Calculated properties

With DFT (PBE), we obtain for a (110) film of NaCl (about 8 Å thick, with Li for the outermost Na) an ionization energy of 6.89 eV.
Calculations on Mg2TiGeO6 in R3 with DFT (PBEsol) yield a mean electronic relative permittivity of 4.295, a long-wavelength refractive index (mean over directions) of 2.072 and a birefringence (extraordinary less ordinary index) of -0.219.
Calculations on a Mn_Ti center (site 6 of 8) in Ti₄AlCN₂ in P3m1 (12.5% Mn) with AM05 (remark: doubtful) yield a density of states within about 0.4 eV of the Fermi level of 0.495 states/eV per atom.
With r2SCAN meta-GGA, we obtain for an Al_Nb (q = 0) center in Al₂TaNbO₈ in Pnc2 (48-atom cell, from the pure elements) a formation energy of 4.75 eV.